Pd3Fe [P63/mmc]; EAM (force field); C44 39.34 GPa; Hill-averaged Poisson ratio 0.373; v_L (polycrystal) 4.868 km/s; speed of sound (shear waves, polycrystal) 2.194 km/s; Debye temperature derived from elastic moduli 304.8 K
CdHgZn2S4 [I-42m]; GGA-PBEsol; atomic volume 22.0 Å³/atom
C₁₂H₁₆Cl₂AuN₄O₂ [P1̄], at 4 gigapascals; HSE06+D3(BJ); calculated bandgap 0.00 eV
La₂Ag₃Al [Fmmm]; GGA-PBEsol; atomic volume 23.0 Å³/atom
CTe₂ [Pbcn], (001) in-plane biaxial strain of +1.6%; HSE06+D3; calculated bandgap 1.72 eV
SrV₂O₅ [Pmmn]; HISS; atomic volume 13.3 Å³/atom
Sc₅Co₄Sb [P4/mmm], FM state; HSE06 hybrid DFT; net magnetization 0.12 μB per atom
Pb₂ZrSnO₆ [Pmm2], +2% equibiaxial strain in (001), other strain components zero; GW (G0W0@r²SCAN); calculated direct gap E_g,dir 3.830 eV
GaAl4N2As3 [I-4m2], at 3 GPa; PET-OMat-S (machine-learned potential); atomic volume 16.8 Å³/atom
ordered In₀.₆₂₅Ga₀.₃₇₅P₀.₅As₀.₅ [Cm], (010) in-plane biaxial strain of +1%; r2SCAN meta-GGA; strain energy E_s 2.118 meV atom⁻¹; mean in-plane stress (negative in compression) 1.399 GPa
CaMn₂As₂ [P4/nmm]; PBEsol+DMFT (remark: not the ground state); long-time d-shell moment in the paramagnet (maximum over sites) 3.870 μB; largest instantaneous d-shell moment m_inst 3.950 μB
SrSbAsO6 [P312], +3% shear strain between [1-100] and [0001]; HSE06 hybrid DFT; calculated direct gap E_g,dir 5.168 eV; median photon energy of the optical transitions 11.94 eV
Ta3Cu5 [P4/mmm]; r2SCAN meta-GGA; DOS within ~0.2 eV of E_F 0.787 states/eV per atom
SrV₁₀O₁₅ [Cmce], [010] axis strained uniaxially by +2%; GGA-PBEsol (remark: without LO-TO splitting); top zone-centre optical mode 717 cm^-1
KNbS₂ [P6̄m2]; PET-OMat-S (machine-learned potential); bulk modulus K 73 GPa
FeCoSi [P3m1], (112̄0) in-plane biaxial strain of +1%; GGA-PBEsol; atomic volume 10.7 Å³/atom